Computed values

According to CCSD(T)//PBE0-D3(BJ), the gas-phase reaction CH2C(NH2)NH2 → CHCNH2 + NH3 (remark: not checked against measurements) has a molar enthalpy of reaction at 298 K of 156.8 kJ/mol.
At the ωB97M-V//ωB97X-D3(BJ) level, the oxidative addition reaction Mo(CO)₅ + CH₄ → MoH(CH₃)(CO)₅ in the gas phase (remark: this method missed its lab check on transition metals' reaction enthalpies) shows an enthalpy change from reactants to products at 298 K of 70.1 kJ/mol, a ΔG of reaction at 100 °C and 1 bar of 116.0 kJ/mol, a ΔG of reaction at 200 °C and 1 bar of 128.3 kJ/mol, a ΔG of reaction at 300 °C and 1 bar of 140.3 kJ/mol and a ΔG of reaction at 400 °C and 1 bar of 152.0 kJ/mol.
At the r2SCAN-D4//PBE0-D3(BJ) level, the gas-phase reaction CaEt2 → CaHEt + C2H4 (remark: not checked against measurements) shows a reaction enthalpy change, ΔH_rxn (298 K) of 99.8 kJ/mol.
According to ωB97M(2)//PBE0-D3(BJ), the gas-phase reaction ZnMe(NHEt) → ZnHMe + HN=CHMe (remark: not checked against measurements) has a reaction enthalpy change, ΔH_rxn (298 K) of 105.8 kJ/mol.
At the PBE0-D3(BJ) level, the gas-phase reaction GaH2(iBu) → GaH + isobutane (remark: not checked against measurements) shows a reaction enthalpy change, ΔH_rxn (298 K) of 48.8 kJ/mol and a reaction entropy change at 298 K, 1 bar of 129 J/(mol K).
According to ωB97M-V//ωB97X-D3(BJ), WOCl₄ + H₂ → WH(OH)Cl₄ (addition, gas phase) (remark: not checked against measurements) has an enthalpy change from reactants to products at 298 K of 80.9 kJ/mol, a ΔG of reaction at 100 °C and 1 bar of 121.8 kJ/mol, a ΔG of reaction at 200 °C and 1 bar of 133.4 kJ/mol, a ΔG of reaction at 300 °C and 1 bar of 145.2 kJ/mol and a ΔG of reaction at 400 °C and 1 bar of 157.1 kJ/mol.
At the PBE0-D3(BJ) level, the gas-phase reaction Sb(NEtMe)3 → Sb(NHMe)(NEtMe)2 + C2H4 (remark: not checked against measurements) shows a reaction enthalpy change, ΔH_rxn (298 K) of 93.5 kJ/mol and a reaction entropy change at 298 K, 1 bar of 171 J/(mol K).
At the ωB97M-V//PBE0-D3(BJ) level, the gas-phase reaction Sb(OEt)3 + H2O → Sb(OH)(OEt)2 + EtOH (remark: not checked against measurements) shows a reaction enthalpy change, ΔH_rxn (298 K) of 2.2 kJ/mol, a ΔG_rxn at 298 K and 1 bar of -5 kJ/mol, a ΔG_rxn at 500 K and 1 bar of -12 kJ/mol and a ΔG_rxn at 700 K and 1 bar of -19 kJ/mol.
At the r2SCAN-D4//ωB97X-D3(BJ) level, the gas-phase reaction Al(CH3)3 + cyclo[OSiH2OSiH2OSiH2OSiH2] → Al(OSiH2OSiH2OSiH2OSiH2CH3)(CH3)2 (second reactant: a molecular model of a siloxane ring of four Si; surface modeled: silica) (remark: not checked against measurements; the new group bends back onto the metal, which a surface may not allow) shows an enthalpy change from reactants to products at 298 K of -124.2 kJ/mol.
According to ωB97M-V//ωB97X-D3(BJ), the gas-phase ligand exchange MoH2Cp2 + Al(CH3)2Cl → MoHCp2Cl + AlH(CH3)2 (remark: not checked against measurements) has an enthalpy change from reactants to products at 298 K of 111.9 kJ/mol, a ΔG of reaction at 100 °C and 1 bar of 111.3 kJ/mol, a ΔG of reaction at 200 °C and 1 bar of 111.3 kJ/mol, a ΔG of reaction at 300 °C and 1 bar of 111.3 kJ/mol and a ΔG of reaction at 400 °C and 1 bar of 111.3 kJ/mol.
According to PW6B95-D3(BJ)//ωB97X-D3(BJ), the gas-phase reaction Hf(MeCp)2(CH3)2 + Si(NH2)4 → Hf(NHSi(NH2)3)(MeCp)2(CH3) + CH4 (second reactant: a molecular model of an amino group; surface modeled: silicon nitride) (remark: not checked against measurements) has an enthalpy change from reactants to products at 298 K of -120.1 kJ/mol.
At the ωB97M-V//PBE0-D3(BJ) level, the gas-phase reaction AlHF2 → AlF2 + H (remark: not checked against measurements) shows a molar enthalpy of reaction at 298 K of 365.7 kJ/mol.
According to PBE0-D3(BJ)//ωB97X-D3(BJ), SiF₄ + BH₃ → SiHF₃ + BH₂F (gas-phase ligand exchange) (remark: not checked against measurements) has an enthalpy change from reactants to products at 298 K of -10.6 kJ/mol.
At the PBE0-D3(BJ)//ωB97X-D3(BJ) level, the gas-phase silylation HfCl4 + SiHCl3 → Hf(SiCl3)Cl3 + HCl (remark: not checked against measurements) shows an enthalpy change from reactants to products at 298 K of 184.3 kJ/mol.
At the r2SCAN-D4//ωB97X-D3(BJ) level, MoO₂F₂ + SiH₄ → Mo(SiH₃O)(OH)F₂ (addition, gas phase) (remark: not checked against measurements) shows an enthalpy change from reactants to products at 298 K of 12.0 kJ/mol.
According to ωB97M-V//PBE0-D3(BJ), the gas-phase reaction Co(EtCp)2 + NH3 → Co(EtCp)(NH2) + EtCpH (remark: not checked against measurements; a ground state's spin is unsure) has a reaction enthalpy change, ΔH_rxn (298 K) of 125.3 kJ/mol, a ΔG_rxn at 298 K and 1 bar of 103 kJ/mol, a ΔG_rxn at 500 K and 1 bar of 88 kJ/mol and a ΔG_rxn at 700 K and 1 bar of 73 kJ/mol.
According to ωB97M(2)//PBE0-D3(BJ), the gas-phase reaction SbH2(OMe) → SbH3 + HCHO (remark: not checked against measurements) has a reaction enthalpy change, ΔH_rxn (298 K) of 87.0 kJ/mol.
At the CCSD(T)//PBE0-D3(BJ) level, the gas-phase reaction Sn(OEt)2 → SnH(OEt) + MeCHO (remark: not checked against measurements) shows a reaction enthalpy change, ΔH_rxn (298 K) of 152.9 kJ/mol.
At the ωB97M-V//PBE0-D3(BJ) level, the gas-phase reaction SiBr3CH3 → SiBr2CH3 + Br (remark: not checked against measurements) shows a molar enthalpy of reaction at 298 K of 382.4 kJ/mol.
At the r2SCAN-D4//PBE0-D3(BJ) level, the gas-phase reaction Ga(OiPr) → GaH + Me2CO (remark: not checked against measurements) shows a reaction enthalpy change, ΔH_rxn (298 K) of 186.3 kJ/mol.
According to ωB97M-V//PBE0-D3(BJ), the gas-phase reaction Ti(C5Me5)(OMe)3 + SiH4 → Ti(C5Me5)H(OMe)2 + SiH3(OMe) (remark: not checked against measurements) has a reaction enthalpy change, ΔH_rxn (298 K) of 39.1 kJ/mol, a ΔG_rxn at 298 K and 1 bar of 29 kJ/mol, a ΔG_rxn at 500 K and 1 bar of 22 kJ/mol and a ΔG_rxn at 700 K and 1 bar of 14 kJ/mol.
At the ωB97M-V//PBE0-D3(BJ) level, the gas-phase reaction TiI4 → TiI3 + I (remark: not checked against measurements; unsure, as CCSD(T) disagrees) shows a molar enthalpy of reaction at 298 K of 189.7 kJ/mol.
At the CCSD(T)//ωB97X-D3(BJ) level, MoO₂Br₂ + Al(C₂H₅)₃ → MoO₂(C₂H₅)Br + Al(C₂H₅)₂Br (gas-phase ligand exchange) (remark: not checked against measurements) shows an enthalpy change from reactants to products at 298 K of -60.3 kJ/mol.
At the CCSD(T)//ωB97X-D3(BJ) level, the gas-phase reaction MoF6 + Si(NH2)3 → MoF5 + SiF(NH2)3 (second reactant: a molecular model of a K centre, which is a threefold Si with an unpaired electron; surface modeled: silicon nitride) (remark: not checked against measurements; the pair has a much lower bound form, so the molecule may stay on the site instead) shows an enthalpy change from reactants to products at 298 K of -338.0 kJ/mol.